## NaSn2 (P6/mmm)
r2SCAN with the coupling to phonons results
Sommerfeld coefficient γ in r2SCAN: 4.57 mJ/(mol K²)

## Tl2Bi (P-62m)
r2SCAN with the coupling to phonons results
Sommerfeld coefficient γ in r2SCAN: 5.10 mJ/(mol K²)

## Sc2MoB6 (P6/mmm)
r2SCAN with the coupling to phonons results
Sommerfeld coefficient γ in r2SCAN: 3.22 mJ/(mol K²)

## LiSn2As2 (R-3m)
r2SCAN with the coupling to phonons results
Sommerfeld coefficient γ in r2SCAN: 6.63 mJ/(mol K²)

## MoIr (P4/mmm)
r2SCAN with the coupling to phonons results
Sommerfeld coefficient γ in r2SCAN: 2.95 mJ/(mol K²)

## TiBi2 (Fddd)
r2SCAN with the coupling to phonons results
Sommerfeld coefficient γ in r2SCAN: 3.83 mJ/(mol K²)

## Li5AgSi2 (P-4m2)
r2SCAN with the coupling to phonons results
Sommerfeld coefficient γ in r2SCAN: 7.81 mJ/(mol K²)

## BaHg (Pm-3m)
r2SCAN with the coupling to phonons results
Sommerfeld coefficient γ in r2SCAN: 4.76 mJ/(mol K²)

## Zr2MoTc (Fm-3m)
r2SCAN with the coupling to phonons results
Sommerfeld coefficient γ in r2SCAN: 20.87 mJ/(mol K²)

## Y2H3 (P42/mcm)
r2SCAN with the coupling to phonons results
Sommerfeld coefficient γ in r2SCAN: 5.26 mJ/(mol K²)

## OsRhAs2 (Pmn21)
r2SCAN with the coupling to phonons results
Sommerfeld coefficient γ in r2SCAN: 3.93 mJ/(mol K²)

## Ru2BeSi (Fm-3m)
r2SCAN with the coupling to phonons results
Sommerfeld coefficient γ in r2SCAN: 8.59 mJ/(mol K²)

## PdAu2 (C2/m)
r2SCAN with the coupling to phonons results
Sommerfeld coefficient γ in r2SCAN: 2.43 mJ/(mol K²)

## Li7In (Fm-3m)
r2SCAN with the coupling to phonons results
Sommerfeld coefficient γ in r2SCAN: 12.80 mJ/(mol K²)

## TlTiS2 (P-3m1)
r2SCAN with the coupling to phonons results
Sommerfeld coefficient γ in r2SCAN: 8.55 mJ/(mol K²)

## ZrSiS (P4/nmm)
r2SCAN with the coupling to phonons results
Sommerfeld coefficient γ in r2SCAN: 0.88 mJ/(mol K²)

## La2AcIn (P4/mmm)
r2SCAN with the coupling to phonons results
Sommerfeld coefficient γ in r2SCAN: 59.66 mJ/(mol K²)

## NaCl-type TbS
r2SCAN with the coupling to phonons results
Sommerfeld coefficient γ in r2SCAN: 3.40 mJ/(mol K²)

## LuYRh2 (Fm-3m)
r2SCAN with the coupling to phonons results
Sommerfeld coefficient γ in r2SCAN: 3.89 mJ/(mol K²)

## LaNb3Pb (P4/nmm)
r2SCAN with the coupling to phonons results
Sommerfeld coefficient γ in r2SCAN: 21.97 mJ/(mol K²)

## Ta3Sn (Pm-3n)
r2SCAN with the coupling to phonons results
Sommerfeld coefficient γ in r2SCAN: 48.09 mJ/(mol K²)

## Y3Sc6Tl2PbC3 (P-3m1)
r2SCAN with the coupling to phonons results
Sommerfeld coefficient γ in r2SCAN: 12.98 mJ/(mol K²)

## Ir2BeSi (Fm-3m)
r2SCAN with the coupling to phonons results
Sommerfeld coefficient γ in r2SCAN: 2.98 mJ/(mol K²)

## TiCu2P (Cmcm)
r2SCAN with the coupling to phonons results
Sommerfeld coefficient γ in r2SCAN: 8.48 mJ/(mol K²)